Computed values

[ωB97X-D3(BJ)] reactant complex of the gas-phase abstraction ScCp2Cl + GeH3 → ScCp2 + GeH3Cl, multiplicity: doublet: interatomic distance R(Sc-Cl) for the bond cleaved during the reaction = 2.43 Å, Mayer bond order (MBO) of the Sc–Cl bond cleaved during the reaction = 0.85, Ge–Cl separation for the bond created by the reaction = 2.86 Å, Ge-Cl Mayer bond order (bond formed by the reaction) = 0.20